Computed values

* Ni7GaAs2Te2 (I4/mmm): DFT (r2SCAN) interband part of Im ε(ω) at a photon energy of 0.5 eV 44, interband part of Im ε(ω) at a photon energy of 0.75 eV 54, interband part of Im ε(ω) at a photon energy of 1 eV 67, interband part of Im ε(ω) at a photon energy of 1.25 eV 45, interband part of Im ε(ω) at a photon energy of 1.5 eV 29, interband part of Im ε(ω) at a photon energy of 2 eV 18
* La2Pd3Al4Sn intermetallic (P-4m2): DFT (r2SCAN) interband part of Im ε(ω) at a photon energy of 3 eV 8.9, interband part of Im ε(ω) at a photon energy of 5 eV 8.6
* Ba3Au2Zn3 intermetallic (Cmcm): DFT (r2SCAN) interband part of Im ε(ω) at a photon energy of 0.5 eV 83, interband part of Im ε(ω) at a photon energy of 0.75 eV 51, interband part of Im ε(ω) at a photon energy of 1 eV 38, interband part of Im ε(ω) at a photon energy of 1.25 eV 27, interband part of Im ε(ω) at a photon energy of 1.5 eV 18, interband part of Im ε(ω) at a photon energy of 2 eV 9.6
* FeCo3 intermetallic (Immm): DFT (r2SCAN) interband part of Im ε(ω) at a photon energy of 0.5 eV 45, interband part of Im ε(ω) at a photon energy of 0.75 eV 22, interband part of Im ε(ω) at a photon energy of 1 eV 16, interband part of Im ε(ω) at a photon energy of 1.25 eV 11, interband part of Im ε(ω) at a photon energy of 1.5 eV 9.7, interband part of Im ε(ω) at a photon energy of 2 eV 14
* Zr5GaSb3 (zirconium gallium antimonide) (P6_3/mcm): DFT (r2SCAN) interband part of Im ε(ω) at a photon energy of 0.5 eV 63, interband part of Im ε(ω) at a photon energy of 0.75 eV 52, interband part of Im ε(ω) at a photon energy of 1 eV 44, interband part of Im ε(ω) at a photon energy of 1.25 eV 33, interband part of Im ε(ω) at a photon energy of 1.5 eV 29, interband part of Im ε(ω) at a photon energy of 2 eV 19
* NiIn6 (P4/mmm): DFT (r2SCAN) interband part of Im ε(ω) at a photon energy of 0.5 eV 176, interband part of Im ε(ω) at a photon energy of 0.75 eV 99, interband part of Im ε(ω) at a photon energy of 1 eV 53, interband part of Im ε(ω) at a photon energy of 1.25 eV 34, interband part of Im ε(ω) at a photon energy of 1.5 eV 25, interband part of Im ε(ω) at a photon energy of 2 eV 22
* α-Pr: DFT (r2SCAN) interband part of Im ε(ω) at a photon energy of 0.5 eV 62, interband part of Im ε(ω) at a photon energy of 0.75 eV 44, interband part of Im ε(ω) at a photon energy of 1 eV 47, interband part of Im ε(ω) at a photon energy of 1.25 eV 39, interband part of Im ε(ω) at a photon energy of 1.5 eV 28, interband part of Im ε(ω) at a photon energy of 2 eV 21
* NbMoC (niobium molybdenum carbide) (Fdd2): DFT (r2SCAN) interband part of Im ε(ω) at a photon energy of 3 eV 19, interband part of Im ε(ω) at a photon energy of 5 eV 13
* Ni8Sb (nickel antimonide) (I4/mmm): DFT (r2SCAN) interband part of Im ε(ω) at a photon energy of 3 eV 10, interband part of Im ε(ω) at a photon energy of 5 eV 7.1
* ZrTi2Ni2 intermetallic (P4/mbm): DFT (r2SCAN) interband part of Im ε(ω) at a photon energy of 3 eV 19, interband part of Im ε(ω) at a photon energy of 5 eV 8.3
* La2Ir5Cu5 intermetallic (Pmmm): DFT (r2SCAN) interband part of Im ε(ω) at a photon energy of 0.5 eV 85, interband part of Im ε(ω) at a photon energy of 0.75 eV 55, interband part of Im ε(ω) at a photon energy of 1 eV 40, interband part of Im ε(ω) at a photon energy of 1.25 eV 43, interband part of Im ε(ω) at a photon energy of 1.5 eV 39, interband part of Im ε(ω) at a photon energy of 2 eV 23
* SrCu2Ge (strontium copper germanide) (P6_3/mmc): DFT (r2SCAN) interband part of Im ε(ω) at a photon energy of 3 eV 7.7, interband part of Im ε(ω) at a photon energy of 5 eV 5.3
* LaYPd4Ge2 (lanthanum yttrium palladium germanide) (P-6m2): DFT (r2SCAN) interband part of Im ε(ω) at a photon energy of 0.5 eV 41, interband part of Im ε(ω) at a photon energy of 0.75 eV 20, interband part of Im ε(ω) at a photon energy of 1 eV 14, interband part of Im ε(ω) at a photon energy of 1.25 eV 8.6, interband part of Im ε(ω) at a photon energy of 1.5 eV 6.7, interband part of Im ε(ω) at a photon energy of 2 eV 6.9
* LaScIr (Pnma): DFT (r2SCAN) interband part of Im ε(ω) at a photon energy of 3 eV 13, interband part of Im ε(ω) at a photon energy of 5 eV 10
* HfZr2PdCu2Al3 (Amm2): DFT (r2SCAN) interband part of Im ε(ω) at a photon energy of 0.5 eV 37, interband part of Im ε(ω) at a photon energy of 0.75 eV 42, interband part of Im ε(ω) at a photon energy of 1 eV 36, interband part of Im ε(ω) at a photon energy of 1.25 eV 35, interband part of Im ε(ω) at a photon energy of 1.5 eV 27, interband part of Im ε(ω) at a photon energy of 2 eV 20
* HgTaS2 (mercury tantalum sulfide) (R-3m): r2SCAN+rVV10 interband part of Im ε(ω) at a photon energy of 3 eV 5.9, interband part of Im ε(ω) at a photon energy of 5 eV 7.0